| Crystal | System | Method | Remark | Result |
|---|---|---|---|---|
| methylated amorphous SiO2 (a model of SiOCH), with 2.8 Si-CH3 and 1.4 OH per nm², carrying the product of O-H* + Ru(tmm)(CO)3 → O-Ru(CO)3(tmm·H)* | reaction Ru(CO)3(tmm·H)* + H2 → RuH(CO)3(tmm·H)* + H* (with that H on an atom that held the fragment), supercell area of 1.45 nm² | r2SCAN+rVV10 | not checked against measurements; one patch of a glass that a learned potential made; the precursor's own reaction is doubtful; the reference surface relaxed to a lower form; the slab may have a lower form; the surface rearranged as it relaxed | TS energy relative to separated reactants 1.24 eV; E(adsorbed products) − E(separated reactants) 0.18 eV |
| bare Ru(0001) surface | reaction [C2H2N3]H* + HfCp(NMe2)3 → [C2H2N3]Hf(C5H5)(NMe2)2* + HNMe2 (HfCp(NMe2)3 = (cyclopentadienyl)tris(dimethylamido)hafnium) at a full inhibitor layer of 1,2,4-triazole (bound by triazole → C2H3N3*; 3.8 per nm²), supercell area of 1.57 nm² | r2SCAN+rVV10 | not checked against measurements | TS energy relative to separated reactants 0.81 eV; barrier height measured from the adsorbed state 1.79 eV; E(adsorbed products) − E(separated reactants) 0.06 eV; reaction energy from the separated reactants to the separated products 0.55 eV |
| amorphous Si3N4 with surface densities of 4.3 NH2 and 4.3 NH per nm² | reaction [C2H3O2]* + Ru(C6H6)(chd) → [C2H3O2]Ru(C6H6)* + chd (Ru(C6H6)(chd) = (benzene)(1,3-cyclohexadiene)ruthenium) at a full inhibitor layer of acetic acid (bound by AcOH + NH2* → C2H3O2* + NH3; 4.3 per nm²), less one molecule per cell,, supercell area of 1.16 nm² | HSE06-D3(BJ)//r2SCAN+rVV10 | not checked against measurements; from a constrained structure, not a true saddle; its edge-sharing tetrahedra may be unusually reactive; one patch of a glass that a learned potential made; the slab has a lower form; the true top may be higher | TS energy relative to separated reactants 2.24 eV; barrier height measured from the adsorbed state 3.08 eV |
| a-HfO2 (6.7 OH/nm²) | reaction O-H* + Hf(NMe2)4 → O-Hf(NMe2)3* + HNMe2 (Hf(NMe2)4 = tetrakis(dimethylamido)hafnium) at a full inhibitor layer of 3-hexyne (bound by hexyne + H* → C6H11*; 2.5 per nm²), less one molecule per cell,, supercell area of 1.19 nm² | optB88-vdW//r2SCAN+rVV10 | not checked against measurements; one patch of a glass that a learned potential made | TS energy relative to separated reactants -1.00 eV; barrier height measured from the adsorbed state 0.31 eV; ΔETS, inhibited minus uninhibited surface, each at its best site 1.02 eV; E(adsorbed products) − E(separated reactants) -2.00 eV; reaction energy from the separated reactants to the separated products -1.55 eV |